{"formula": "BaTaO3", "sg": "Pm-3m", "case": "on the lattice of BaPaO3", "xc": "DFT-r2SCAN", "average DOS within approximately ±0.2 eV of the Fermi level [states/eV per atom]": 0.361}